rev-vdW-DF2 run on solid Mg(thd)2(tmeda), P21/c molecular crystal, primitive cell of 4 formula units, disorder represented by an ordered model finished: mean r(Mg–O) = 2.026 Å, mean r(Mg–N) = 2.286 Å, shortest intermolecular d(H···H) = 2.24 Å, intermolecular d_min(C···H) = 2.85 Å, shortest intermolecular d(C···C) = 3.52 Å